At the DFT-PBEsol level, hexagonal CaNiAsH2 (No. 187) shows a phonon-limited resistivity at 300 K along the best direction of 18.49 μΩ cm, a ratio of the highest to the lowest resistivity by direction of 1.05, a phonon-limited resistivity at 77 K by Ziman's formula of 2.68 μΩ cm, a rise of the phonon-limited resistivity with temperature at 300 K of 0.42 % per K, a Drude lifetime of the electrons at 300 K of 13.4 fs and a plasma energy in PBEsol of 4.41 eV.
According to DFT (r2SCAN), NaMg4AlP4 (C2/m) (gap: HSE06, wavelength: 450, thickness: 500) has a calculated Kane energy of the transition across the least direct gap of 0.38 eV.
According to hybrid DFT (HSE06), monoclinic Ge(TeO3)2 (No. 4) has a calculated least direct gap of 4.53 eV.
According to DFT (r2SCAN), Ca3Sc(BO3)3 (Ama2) has a density of 3.07 g/cm³ and a cohesive energy of 6.51 eV/atom.